Calculated properties

Calculations on tetragonal BaO2 (space group I4/mmm) with r2SCAN meta-GGA yield a bulk modulus K of 77 GPa. Measurements on it find a bulk modulus of 105 GPa.
Calculations on Y3Rh9In3Si2 (space group P-62m) with r2SCAN meta-GGA yield a bulk modulus K of 158 GPa.
With r²SCAN+rVV10, we obtain for HNO<sub>3</sub>XeF<sub>2</sub> (space group Pnma) a bulk modulus K of 16 GPa.
With r²SCAN+rVV10, we obtain for Ba<sub>3</sub>GdInS<sub>6</sub> (barium gadolinium indium sulfide) (space group R-3c) a bulk modulus K of 54 GPa.
With r2SCAN meta-GGA, we obtain for V3Mo2 (space group R-3m) a bulk modulus K of 225 GPa.
With r2SCAN meta-GGA, we obtain for La<sub>2</sub>Ir<sub>4</sub>CuSi<sub>3</sub> (lanthanum iridium copper silicide) (space group P-4m2) a bulk modulus K of 173 GPa.
Calculations on intermetallic La<sub>2</sub>Au<sub>4</sub>ZnGa<sub>3</sub> (space group P-4m2) with r2SCAN meta-GGA yield a bulk modulus K of 101 GPa.
With r2SCAN meta-GGA, we obtain for ScGaS3 (space group Pnma) a bulk modulus K of 37 GPa.
Calculations on intermetallic CaY<sub>3</sub>Mg<sub>8</sub> (space group P3m1) with r2SCAN meta-GGA yield a bulk modulus K of 41 GPa.
Calculations on Rb<sub>2</sub>PbBr<sub>4</sub> (rubidium lead bromide) (space group Pbam) with r²SCAN+rVV10 yield a bulk modulus K of 17 GPa.
With r2SCAN meta-GGA, we obtain for intermetallic Rh<sub>2</sub>CuAl (space group Fm-3m) a bulk modulus K of 214 GPa.
Calculations on FePtO2 (space group R-3m) with r²SCAN+U yield a bulk modulus K of 200 GPa.
With r2SCAN meta-GGA, we obtain for intermetallic SrCaPt<sub>2</sub>Ga<sub>2</sub> (space group P-3m1) a bulk modulus K of 67 GPa.
Calculations on BaCoSi<sub>2</sub> (barium cobalt silicide) (space group Pmmn) with r2SCAN meta-GGA yield a bulk modulus K of 77 GPa.
Calculations on LaHfTa3O11 (space group C2) with r2SCAN meta-GGA yield a bulk modulus K of 178 GPa.
Calculations on SrBiO<sub>5</sub>As (space group P-1) with r2SCAN meta-GGA yield a bulk modulus K of 42 GPa.
Calculations on Pr<sub>2</sub>WC<sub>2</sub> (praseodymium tungsten carbide) (space group P4<sub>2</sub>/mnm) with r2SCAN meta-GGA yield a bulk modulus K of 133 GPa.
Calculations on intermetallic Sr<sub>4</sub>AuGa<sub>3</sub> (space group Pmm2) with r2SCAN meta-GGA yield a bulk modulus K of 34 GPa.
Calculations on intermetallic LaAu<sub>2</sub>Al<sub>5</sub> (space group Immm) with r2SCAN meta-GGA yield a bulk modulus K of 102 GPa.
With r²SCAN+U, we obtain for MnB<sub>4</sub>O<sub>7</sub> (manganese tetraborate) (space group Cmcm) a bulk modulus K of 222 GPa.
With r2SCAN meta-GGA, we obtain for Ba3InZr2O9 (space group P-3m1) a bulk modulus K of 140 GPa.
With r2SCAN meta-GGA, we obtain for Ca<sub>3</sub>MoO<sub>6</sub> (calcium molybdenum oxide) (space group C2/m) a bulk modulus K of 128 GPa.
Calculations on Zr<sub>4</sub>AuAlN<sub>2</sub> (zirconium gold aluminum nitride) (space group P-6m2) with r2SCAN meta-GGA yield a bulk modulus K of 160 GPa.
Calculations on Ca2MgPt3Si4 (space group P-4m2) with r2SCAN meta-GGA yield a bulk modulus K of 117 GPa.